* LiGaS₂ (lithium thiogallate) [P4̄m2]: PET-MAD-S 1.6+D3(BJ) (machine-learned potential) elastic constant C44 26.66 GPa, Poisson's ratio (Hill average) 0.296, longitudinal speed of sound in a polycrystal 5.277 km/s, transverse speed of sound in a polycrystal 2.839 km/s, elastic Debye temperature 351.4 K
* ordered Mg₀.₈Cd₀.₂S [I4̄m2]: PET-OMAD-S (machine-learned potential) elastic constant C44 25.46 GPa, Poisson's ratio (Hill average) 0.362, longitudinal speed of sound in a polycrystal 5.456 km/s, transverse speed of sound in a polycrystal 2.535 km/s, elastic Debye temperature 299.0 K
* AgMg₂AlS₄ [I4̄2m]: PET-MAD-S 1.6 (machine-learned potential) elastic constant C44 29.11 GPa, Poisson's ratio (Hill average) 0.351, longitudinal speed of sound in a polycrystal 5.546 km/s, transverse speed of sound in a polycrystal 2.655 km/s, elastic Debye temperature 317.2 K
* ordered Zr₂Ge₀.₅Si₀.₅ [I422]: PET-MAD-S 1.6 (machine-learned potential) elastic constant C44 84.15 GPa, highest zone-centre vibration of the computed cell 301.7 cm⁻¹, Poisson's ratio (Hill average) 0.241, longitudinal speed of sound in a polycrystal 5.617 km/s, transverse speed of sound in a polycrystal 3.283 km/s, elastic Debye temperature 400.1 K
* Ag₂PbCdCl₆ [R3]: PBEsol elastic constant C44 8.26 GPa, highest zone-centre vibration of the computed cell 243.2 cm⁻¹, Poisson's ratio (Hill average) 0.421, longitudinal speed of sound in a polycrystal 3.266 km/s, transverse speed of sound in a polycrystal 1.207 km/s, elastic Debye temperature 139.6 K
* CuInGe [F-43m]: PBEsol elastic constant C44 3.43 GPa, Poisson's ratio (Hill average) 0.483, longitudinal speed of sound in a polycrystal 3.229 km/s, transverse speed of sound in a polycrystal 0.578 km/s, elastic Debye temperature 73.00 K
* LaYCuZn [F-43m]: SOGGA elastic constant C44 34.73 GPa, Poisson's ratio (Hill average) 0.304, longitudinal speed of sound in a polycrystal 3.881 km/s, transverse speed of sound in a polycrystal 2.058 km/s, elastic Debye temperature 242.5 K
* CsTlZrF6 [P312]: PET-MAD-S 1.6 (machine-learned potential) elastic constant C44 8.13 GPa, Poisson's ratio (Hill average) 0.328, longitudinal speed of sound in a polycrystal 2.370 km/s, transverse speed of sound in a polycrystal 1.199 km/s, elastic Debye temperature 139.7 K
* Au₂Ag₃ [R3̄m]: EAM (force field) elastic constant C44 27.28 GPa, Poisson's ratio (Hill average) 0.376, longitudinal speed of sound in a polycrystal 3.427 km/s, transverse speed of sound in a polycrystal 1.528 km/s, elastic Debye temperature 200.3 K
* VAgGa₂ [P4/mmm]: PET-OMAD-S (machine-learned potential) elastic constant C44 6.49 GPa, Poisson's ratio (Hill average) 0.421, longitudinal speed of sound in a polycrystal 4.095 km/s, transverse speed of sound in a polycrystal 1.511 km/s, elastic Debye temperature 208.1 K
* InMgF₃ [Pm3̄m]: vdW-DF-cx elastic constant C44 40.41 GPa, Poisson's ratio (Hill average) 0.278, longitudinal speed of sound in a polycrystal 5.253 km/s, transverse speed of sound in a polycrystal 2.911 km/s, elastic Debye temperature 402.4 K
* InGa₆As₇ [I4̄m2]: PET-MAD-S 1.6 (machine-learned potential) elastic constant C44 48.43 GPa, Poisson's ratio (Hill average) 0.244, Vickers hardness (empirical estimate) 5.707 GPa, longitudinal speed of sound in a polycrystal 4.583 km/s, transverse speed of sound in a polycrystal 2.666 km/s, elastic Debye temperature 307.0 K